Simulation summary

HSE06 predicts that monoclinic NbTl<sub>2</sub>CsTeSe<sub>3</sub> in Cm, monoclinic has an energy of mixing from CsTl2NbTe4 and CsTl2NbSe4 in the I-42m structure of -5.036 meV/atom.